Computed values

Calculations on [RuO(H2O)5]²⁺ + HF ⇌ [RuF(OH)(H2O)4]²⁺ + H2O in water with r²SCAN-D4/SMD//B3LYP-D4 with no outer waters (remark: not checked against measurements, and ωB97M-V/SMD's mean absolute error on binding constants is 8.1 log units) yield a log10 of the equilibrium constant at 25 °C of 0.7.